## I4/mcm TlSe(110) on I41/amd HfSiO4(100)
r²SCAN+rVV10 with HSE06 band edges results
VBM of TlSe relative to HfSiO4: 4.60 eV
CBM of TlSe relative to HfSiO4: -2.17 eV

## AgScO2(0001) [R-3m] deposited on BaMgF4(010) [Cmc21]
r²SCAN+rVV10 with HSE06 band edges results
VBM of AgScO2 relative to BaMgF4: 4.34 eV
CBM of AgScO2 relative to BaMgF4: -1.60 eV

## Pm-3m Mg3NF3(100) on I4/mmm Ca4Bi2O(001)
r²SCAN+rVV10 with HSE06 band edges results
VBM of Mg3NF3 relative to Ca4Bi2O: -3.24 eV
CBM of Mg3NF3 relative to Ca4Bi2O: 1.32 eV

## Al2O3(100) [C2/m] deposited on CuScO2(11-22) [P63/mmc], fit 2
r²SCAN+rVV10 with HSE06 band edges results
VBM of Al2O3 relative to CuScO2: -2.34 eV
CBM of Al2O3 relative to CuScO2: 0.649 eV

## F-43m GaAs(110) on P63mc InN(11-20)
r²SCAN+rVV10 with HSE06 band edges results
VBM of GaAs relative to InN: 0.731 eV
CBM of GaAs relative to InN: 1.35 eV
experiment: the interface of InN with GaAs: valence band offset = 0.94 eV (in size, (111) face, InN on GaAs(111), type II, photoemission), conduction band offset = 1.66 eV (in size, (111) face, InN on GaAs(111), type II, photoemission)

## ZrO2(100) [P42/nmc] deposited on Ca3VN3(100) [Cmcm], fit 2
r²SCAN+rVV10 with HSE06 band edges results
VBM of ZrO2 relative to Ca3VN3: -3.58 eV
CBM of ZrO2 relative to Ca3VN3: 0.205 eV

## NaN3(11-20) [R-3m] deposited on MoSe2(0001) [P63/mmc], fit 2
r²SCAN+rVV10 with HSE06 band edges results
VBM of NaN3 relative to MoSe2: -0.499 eV
CBM of NaN3 relative to MoSe2: 3.34 eV

## MgTi2O5(110) [Cmcm] deposited on SrCO3(101) [Pnma]
r²SCAN+rVV10 with HSE06 band edges results
VBM of MgTi2O5 relative to SrCO3: -0.691 eV
CBM of MgTi2O5 relative to SrCO3: -2.64 eV

## RbTbS2(10-14) [R-3m] deposited on CaMg2As2(10-11) [P-3m1]
r²SCAN+rVV10 with HSE06 band edges results
remark: 4f levels left out
VBM of RbTbS2 relative to CaMg2As2: -1.56 eV
CBM of RbTbS2 relative to CaMg2As2: -0.279 eV

## F-43m AlP(110) on I4/mmm Ba2SnO4(001)
r²SCAN+rVV10 with HSE06 band edges results
VBM of AlP relative to Ba2SnO4: 0.918 eV
CBM of AlP relative to Ba2SnO4: -1.24 eV

## Cu2SiSe3(010) [Cc] deposited on CuInS2(110) [I-42d]
r²SCAN+rVV10 with HSE06 band edges results
VBM of Cu2SiSe3 relative to CuInS2: 0.624 eV
CBM of Cu2SiSe3 relative to CuInS2: 0.848 eV

## Ag2BaSnS4(010) [I222] deposited on GaAs(111)B [F-43m]
r²SCAN+rVV10 with HSE06 band edges results
VBM of Ag2BaSnS4 relative to GaAs: 0.203 eV
CBM of Ag2BaSnS4 relative to GaAs: 0.217 eV

## SrCaGe(100) [Pnma] deposited on Al2O3(01-12) [R-3c], fit 2
r²SCAN+rVV10 with HSE06 band edges results
VBM of SrCaGe relative to Al2O3: 4.46 eV
CBM of SrCaGe relative to Al2O3: -2.88 eV

## ScF3(110) [Pm-3m] deposited on K2Te(110) [Fm-3m]
r²SCAN+rVV10 with HSE06 band edges results
VBM of ScF3 relative to K2Te: -6.06 eV
CBM of ScF3 relative to K2Te: -0.0480 eV

## ZnAl2Te4(100) [I-4] deposited on Cu2CdSiTe4(001) [I-42m]
r²SCAN+rVV10 with HSE06 band edges results
VBM of ZnAl2Te4 relative to Cu2CdSiTe4: -1.84 eV
CBM of ZnAl2Te4 relative to Cu2CdSiTe4: -0.787 eV

## SrZrO3(110) [Pm-3m] deposited on Li2O(111) [Fm-3m]
r²SCAN+rVV10 with HSE06 band edges results
VBM of SrZrO3 relative to Li2O: -0.686 eV
CBM of SrZrO3 relative to Li2O: -2.50 eV

## PbTe(100) [Fm-3m] deposited on RbLaSe2(10-14) [R-3m]
r²SCAN+rVV10 with HSE06 band edges results
VBM of PbTe relative to RbLaSe2: 1.36 eV
CBM of PbTe relative to RbLaSe2: -1.12 eV

## RbIO3(11-20) [R3m] deposited on CuGaSe2(110) [I-42d], fit 2
r²SCAN+rVV10 with HSE06 band edges results
VBM of RbIO3 relative to CuGaSe2: -2.13 eV
CBM of RbIO3 relative to CuGaSe2: 0.0978 eV

## Ba2CaWO6(112) [I4/m] deposited on La2O3(110) [Ia-3]
r²SCAN+rVV10 with HSE06 band edges results
VBM of Ba2CaWO6 relative to La2O3: -0.793 eV
CBM of Ba2CaWO6 relative to La2O3: -1.46 eV

## Nd2S3(100) [Pnma] deposited on Ge(100) [Fd-3m]
r²SCAN+rVV10 with HSE06 band edges results
remark: 4f levels left out
VBM of Nd2S3 relative to Ge: -1.70 eV
CBM of Nd2S3 relative to Ge: -0.944 eV

## WSe2(0001) [P63/mmc] deposited on SrBi2Ta2O9(110) [Cmc21]
r²SCAN+rVV10 with HSE06 band edges results
VBM of WSe2 relative to SrBi2Ta2O9: 2.08 eV
CBM of WSe2 relative to SrBi2Ta2O9: -0.237 eV

## TaRuSb(110) [F-43m] deposited on InGaAs2(112) [P-4m2] [zincblende (110)], fit 2
r²SCAN+rVV10 with HSE06 band edges results
VBM of TaRuSb relative to InGaAs2: 0.618 eV
CBM of TaRuSb relative to InGaAs2: 1.31 eV

## SrS(100) [Fm-3m] deposited on MgB4(001) [Pnma]
r²SCAN+rVV10 with HSE06 band edges results
VBM of SrS relative to MgB4: -2.54 eV
CBM of SrS relative to MgB4: 0.207 eV

## Fd-3m C(100) on R-3m CdCN2(01-12)
r²SCAN+rVV10 with HSE06 band edges results
VBM of C relative to CdCN2: -0.264 eV
CBM of C relative to CdCN2: 1.44 eV

## Gd2Ti2O7(110) [Fd-3m] deposited on Sr2GeSe4(100) [Ama2], fit 2
r²SCAN+rVV10 with HSE06 band edges results
remark: 4f levels left out
VBM of Gd2Ti2O7 relative to Sr2GeSe4: -2.05 eV
CBM of Gd2Ti2O7 relative to Sr2GeSe4: -0.187 eV

## SrMg2Sb2(0001) [P-3m1] deposited on CaMg2Sb2(0001) [P-3m1], fit 2
r²SCAN+rVV10 with HSE06 band edges results
VBM of SrMg2Sb2 relative to CaMg2Sb2: -0.0877 eV
CBM of SrMg2Sb2 relative to CaMg2Sb2: 0.0327 eV

## Te(10-10) [P3121] deposited on HfZrO4(110) [P-1] [baddeleyite (110)]
r²SCAN+rVV10 with HSE06 band edges results
VBM of Te relative to HfZrO4: 2.46 eV
CBM of Te relative to HfZrO4: -2.50 eV

## P42/m PdS(001) on Pm-3m BaSnO3(100)
r²SCAN+rVV10 with HSE06 band edges results
VBM of PdS relative to BaSnO3: 1.27 eV
CBM of PdS relative to BaSnO3: -0.432 eV

## NiO(100) [Fm-3m] deposited on AuBr(001) [P42/ncm]
r²SCAN+rVV10 with HSE06 band edges results
VBM of NiO relative to AuBr: -0.0997 eV
CBM of NiO relative to AuBr: 2.02 eV

## Sr2Si(010) [Pnma] deposited on Al2O3(0001) [R-3c], fit 2
r²SCAN+rVV10 with HSE06 band edges results
VBM of Sr2Si relative to Al2O3: 5.96 eV
CBM of Sr2Si relative to Al2O3: -1.45 eV

## P63/mmc WSe2(0001) on Fm-3m Ar(111)
r²SCAN+rVV10 with HSE06 band edges results
VBM of WSe2 relative to Ar: 6.06 eV
CBM of WSe2 relative to Ar: -2.94 eV

## Sr2ZnN2(001) [I4/mmm] deposited on Sm2O2S(01-11) [P-3m1]
r²SCAN+rVV10 with HSE06 band edges results
remark: 4f levels left out
VBM of Sr2ZnN2 relative to Sm2O2S: 1.76 eV
CBM of Sr2ZnN2 relative to Sm2O2S: -0.554 eV